- stibnite antimony trisulfide (Pnma), Ag incorporated on the Sb sublattice (Ag_{Sb}), 4c Wyckoff site, 6 S neighbors at an average of 2.84 Å, chemical potentials referenced to the elemental phases (Δμ_i = 0): HSE06 (remark: not checked against measurements) formation energy (charge +1, Fermi level at VBM) 1.01 eV
- wurtzite ZnS with 33.3% Mg on the cation sublattice, zero external stress, random alloy modelled by one Zn32Mg16S48 SQS, no domain walls: r2SCAN (remark: not checked against measurements) piezoelectric coefficient e33 0.33 C m⁻², piezoelectric coefficient e31 -0.19 C m⁻², piezoelectric coefficient e15 -0.15 C m⁻², effective piezoelectric stress coefficient e31,f of a clamped film -0.31 C m⁻²
- In_P in the vicinity of the Al2O3/InP(001) (In-terminated) interface, 4.7 Å into the InP from interface 2, the lower cation-terminated (001) face of InP against Al2O3, at a site bonded to 4 In: HSE06 (remark: one site in one model; includes a wider rearrangement of the stack; not converged with the cell's size; this method missed its lab check) U_eff = E(q+1) + E(q−1) − 2E(q) at q = +3 0.12 eV, U_eff = E(q+1) + E(q−1) − 2E(q) at q = +2 0.16 eV
- parallel bilayer of Bi2SeTe2 in AbCaB AbCaB stacking, stacking listed bottom to top, anions in uppercase: LDA (remark: not checked against measurements) energy relative to AbCaB CaBcA stacking 54.48 meV per unit cell, interlayer distance between facing atomic planes 2.966 Å, interlayer C-mode frequency (rigid-layer approximation) 9.5 cm^-1, layer-breathing mode (LBM) frequency for rigid layers 20.8 cm^-1
- amorphous Ga-Zn oxide (Ga:Zn = 1:1), Ga atom (with a share of the trapped electrons; neighbours O at 1.86, 1.93 and 2.02 Å; nearest metal Zn at 2.50 Å; 3.48 Å from the defect) at interstitial H (charge -1; as a hydroxyl; nearest metals Zn at 2.4 Å, Zn at 2.4 Å, Zn at 2.6 Å, Zn at 2.7 Å and Zn at 3.2 Å): r2SCAN (remark: a learned potential made the glass; metals trap two of the electrons; includes a lasting rearrangement of the glass) change in atomic-sphere s occupancy Δn_s (same atom, with the defect minus without) 0.15
- interstitial B at the Σ5 (310)[001] symmetric tilt grain boundary in fcc Cu, one B atom per 0.20 nm² of boundary, pulled along its normal at 0 K with the lateral lattice held, 40-site bicrystal 3.6 Å across at its narrowest with boundaries 12 Å apart: PBEsol (remark: not checked against measurements; usually a few % past an instability) ideal tensile strength (maximum normal stress) 20.2 GPa
- macedonite (lead titanate), Mo in an interstitial position (Mo_{i}): r2SCAN nearest-neighbor Mo-O distance (charge state +1) 2.06 Å, nearest-neighbor Mo-O distance (charge state 0) 2.06 Å
- clean RuO2(110), reaction WF6 → WF5* + F* (dissociative adsorption), lateral cell area of 1.18 nm²: r2SCAN+rVV10 (remark: r2SCAN+rVV10's magnetism here may be an artefact) ZPE shift of the forward reaction barrier, from the adsorbed state -0.02 eV, ZPE correction to the transition state energy, referenced to the separated reactants 0.05 eV, change in zero-point energy on adsorption, before reaction 0.07 eV, change in zero-point energy from the separated reactants to the product 0.02 eV
- Cr-doped, O-deficient tetragonal Hf0.5Zr0.5O2 (P42/nmc) with Cr on 18.8% of cation sites and compensating vacancies on 4.69% of O sites, no applied stress, one SQS realization with cell contents Hf13Zr13Cr6O61: HSE06 on r2SCAN+rVV10 geometries (remark: the same calculation in r2SCAN+rVV10 missed its lab check; the tetragonal cell is distorted, and is tetragonal only on average; an electronic state is unsure) energy relative to the polar orthorhombic Pca2_1 phase -0.9 meV per formula unit
- monoclinic zirconia, Pd incorporated on the Zr sublattice (Pd_{Zr}), charge +1, spin 1/2, about C1 symmetry, nucleus: O with 1 Pd at 1.97 Å and 3 Zr at 2.18 to 2.32 Å, 3.97 Å from the atom with the most spin: HSE06 (remark: a lower, rearranged state exists) a_iso(¹⁷O) 4.37 MHz, ¹⁷O anisotropic HFCC A_aniso (A∥ = A_iso + 2A_aniso) 2.92 MHz, quadrupolar coupling constant χ of oxygen-17 -7.28 MHz, EFG asymmetry (V_xx − V_yy)/V_zz 0.12, ∫(ρ↑ − ρ↓) dV over the atom's Voronoi cell -0.010 electrons, local s-channel spin population (PAW-sphere projection) -0.001 electrons
- otherwise H-terminated diamond (110) surface, reaction NH2* → NH2(g) (desorption of a radical) at a surface C atom, H on an adjacent C, 1.07 nm² surface cell: RPBE//r2SCAN+rVV10 (remark: not checked against measurements) desorption reaction energy 2.47 eV
- corundum (alumina), defect pair of an O interstitial and La incorporated on the Al sublattice (O_{i}–La_{Al}), charge +2, spin 1, about C1 symmetry, nucleus: O with 1 O at 1.32 Å, 2 Al at 1.88 to 2.11 Å and 1 La at 2.60 Å, 5.15 Å from the atom with the most spin: HSE06 p-projected spin magnetization within the atom's PAW sphere 0.244 electrons
- aqueous oxidation of the Si-Sb bond of Si(OH)3-SbH2 (a cluster model of antimony-doped silicon) by peracetic acid, microsolvated by 3 additional waters, 1 mol/L etchant, concerted oxidation: LC-ωPBE-D3(BJ)/SMD//B3LYP-D4 (remark: this method missed its lab check) complexation free energy at 25 °C (reactant complex minus separated reactants) 21.8 kJ mol⁻¹, activation Gibbs energy ΔG‡ with respect to separated reactants, Si–O and Sb–O bonds forming, Si–Sb and O–O bonds breaking, H transfer, 25 °C 77.7 kJ mol⁻¹, product-complex free energy at 25 °C, referenced to the free reactants -421.1 kJ mol⁻¹
- gaseous Ti(N(CH3)2)2(CH3O)Cp: ωB97X-D3(BJ) dipole moment μ 0.76 D
- orthorhombic Hf0.5Zr0.5O2 sandwiched between two TiN(111) electrodes with 5.6 extra O/nm², Ti atom (bonded to 5 N at 2.04 to 2.15 Å and 1 O at 2.23 Å; bonded to the added O; 2.3 Å into the electrode from the electrode's outer plane that the polarization points towards) at O on N's site (3.5 Å into the electrode from the electrode's outer plane that the polarization points towards) in a stack: r2SCAN (remark: one small model of the interface; the oxide has a head-to-head domain wall) titanium net charge from Bader partitioning of the ground-state density 1.79 e
- interstitial O in non-crystalline In-Zn oxide of metal ratio In:Zn = 1:2, E_F at the CBM, referenced to ½O2: HISS (remark: a learned potential made the glass; not checked against measurements, and a related check on crystals missed) standard deviation of the defect formation energy across sites (q = -2) 0.43 eV
- In on Hf's site near the interface of amorphous HfO2 on amorphous InGa3Zn2O8, 5.7 Å into the amorphous HfO2 from interface 1, at a site bonded to 7 O: HSE06 (remark: one site in one model; a metastable level; involves a charge at which the stack's own anions bond to each other; this method missed its lab check; includes rebonding) configuration coordinate displacement ΔQ for the +1/0 transition 12.6 amu^½ Å
- Si(001)-(2×1) surface terminated with hydrogen except at the reaction site, band of the wag of SiH2 bonded to Cl and Ge (one mode per cell) at the reacting site after the step SiH2Cl2(g) → SiH2Cl* + Cl* (at neighbouring atoms of two dimers in one row (bare Ge and bare Ge)), A_cell = 2.4 nm²: r2SCAN+rVV10 (remark: not checked against measurements; the product may have lower forms) infrared band strength per cell for out-of-plane polarisation 86 km/mol
- Cu(hfac)(cod) adsorbed on Al-terminated θ-CuAl2(001) precovered with 15.9 Al per nm², 1.83 nm² cell, cod: 1,5-cyclooctadiene, hfac: hexafluoroacetylacetonate: optB88-vdW//rev-vdW-DF2 (remark: the same calculation in rev-vdW-DF2 missed its lab check on clean surfaces; the surface itself rearranges; a bond is so stretched that an adsorbate may be little more than its pieces; an adsorbed state may be short-lived; it may split as it lands; the clean surface was searched harder than the layer) adsorption energy difference from the bare surface (positive if weaker) 0.17 eV
- O monovacancy close to the am-SiO2/beta-Ga2O3(-201) heterointerface, d = 4.2 Å from interface 2 into a-SiO2, local coordination 2 × Si: HISS (remark: one site in one model; shallow levels aren't counted) stable charge with the Fermi level at the VBM of β-Ga2O3 2 e, preferred charge state for Fermi level at CBM (β-Ga2O3) 0.00 e
- Hf0.5Zr0.5O2 in the tetragonal P42/nmc structure with Sc replacing 3.12% of the cations and H replacing 1.56% of the anions, no applied stress, one SQS realization with cell contents Zr16Hf15ScO63H: r2SCAN (remark: the same calculation in r2SCAN+rVV10 missed its lab check) energy relative to the polar orthorhombic Pca2_1 phase 54.0 meV per formula unit
- Ta60N15O25 with an amorphous structure, melt-quenched, static structure: PBEsol + Kubo-Greenwood (remark: the same calculation in r2SCAN missed its lab check on glasses; the true value may be far higher, owing to localization; a learned potential made the glass) residual resistivity ρ_0 285 μΩ cm
- O_N defect near the interface of Si3N4 with the polar faces of GaN, 1.4 Å into the GaN from its (0001) gallium-face interface with Si3N4 (interface 1): HSE06 (remark: one site in one model; shallow levels aren't counted) stable charge state for E_F from E_V to E_C in GaN 1 e
- NH3-promoted aqueous hydrolysis of the Si–H bond in a Si(SiH3)(OH)2-H cluster representing silicon, 3 additional explicit H₂O, etchant at 1 mol L⁻¹, associative reaction path: DLPNO-CCSD(T)/CBS//B3LYP-D4 plus ωB97M-V/SMD solvation (remark: this method missed its lab check; the change with temperature is unreliable) log10 k (Eyring, per bond, k in s⁻¹, 80 °C, 1 M etchant) -0.8
- clean Si0.75Ge0.25(001)-2×1, band of the Si-P stretch of PH2 bonded to Si (mixed with the motion of the slab's own bonds; one mode per cell) at the reacting site after the step PH3(g) → PH2* + H* (at the two atoms of one dimer (bare Si and bare Si)), 2.4 nm² cell: rev-vdW-DF2 (remark: the product may have lower forms) harmonic vibrational frequency 446 cm^-1
- Hf0.5Zr0.5O2:Sr (Pca2₁, 3.12% cation-site substitution, 1.56% of O sites vacant for charge balance), Zr16Hf15SrO63 SQS supercell, one configuration, matched to the polar phase's (111) plane at +1% biaxial strain, own lowest-energy orientation: HSE06 on r2SCAN+rVV10 geometries (remark: not checked against measurements) energy relative to the polar orthorhombic Pca2_1 film 0.0 meV per formula unit
- N out-diffusion at the Si/Ti-terminated C54-TiSi2(131) surface, axes a < b < c, the most weakly bound atom of an adsorbed layer of 9.5 N atoms/nm² (7 per cell), with the others left on the surface, from its most stable site 2.15 to 4.3 Å deep to that up to 2.15 Å deep: RPBE on rescaled rev-vdW-DF2 geometries (remark: not checked against measurements; the layer reconstructs the surface, and other reconstructions may be lower; not the effective barrier, as the route passes a lower minimum that would trap the atom) energy of the saddle point relative to the starting site, without zero-point energy 0.04 eV
- Ir(111)-(2×2)-O (θ = 1/4, fcc sites), Br atom (bonded to 3 Ir of the surface; Br-surface Ir 2.60 to 2.62 Å) of reacted SiBr4 (split into Br2Si (on Ir and O) and 2 × Br (on Ir)), adsorbed at an areal density of 0.98/nm²: r2SCAN ΔSCF on r2SCAN+rVV10 geometries (remark: its lab check passed, but had no case like this; other products may be lower) Br 3d5/2 BE (vs. E_F, one-point calibration to experiment) 68.99 eV
- the reaction Si3H8* → SiH3SiHSiH3* + H* on Ru/Si-terminated CsCl-type RuSi(110) precovered with 6.2 CO per nm², 0.97 nm² cell: RPBE//rev-vdW-DF2 (remark: an adsorbed state may be short-lived; the barrier may be too high, as the path starts above the reactants' lowest state) reverse barrier referenced to the products adsorbed separately 0.91 eV
- (0001)-oriented ruthenium with 7.9 × 10¹⁴ oxygen atoms/cm² added to its bare surface, recoil ejection of Ru from the surface, outward normal kick of 11.2 eV, Ru site with 9 Ru-Ru and 2 Ru-O bonds to the surface, 1.16 Å down from the uppermost atom, 0.76 nm² surface cell at 0 K, one trajectory: r2SCAN molecular dynamics magnetization integrated over the atomic spheres of the Ru at 13.16 fs 0.00 Bohr magnetons, magnetization integrated over the atomic spheres of the Ru at 24.64 fs 2.10 Bohr magnetons, magnetization integrated over the atomic spheres of the Ru at 39.64 fs 2.87 Bohr magnetons, magnetization integrated over the atomic spheres of the Ru at 53.09 fs 2.96 Bohr magnetons, magnetization integrated over the atomic spheres of the Ru at 70.82 fs 2.93 Bohr magnetons, magnetization integrated over the atomic spheres of the Ru at 91.82 fs 2.83 Bohr magnetons
- trigonal tellurium (P3_121), Pd in an interstitial position (Pd_{i}): r2SCAN+rVV10 palladium Bader net charge at a total defect charge of +2 -0.13 e, palladium Bader net charge at a total defect charge of 0 -0.19 e
- acid hydrolysis of the Ti–O bond in the TiO2 cluster model Ti(OH)3-OTi(OH)3 by aqueous H3O⁺, 1 extra explicit H2O, 1 M etchant, hydrolysis: PBE0-D3(BJ)/SMD//B3LYP-D4 (remark: this method missed its lab check; includes the metal's uptake of water; the metal may hold too few waters; with so few waters the separated reactants lie too high, so the etchant seems too reactive; forms with a further bridge, which can be much lower, were left out) complexation free energy at 25 °C (reactant complex minus separated reactants) -16.5 kJ mol⁻¹, Gibbs free energy of activation for Ti–O bond cleavage at 25 °C relative to the separated reactants 34.5 kJ mol⁻¹, product-complex free energy at 25 °C, referenced to the free reactants 20.6 kJ mol⁻¹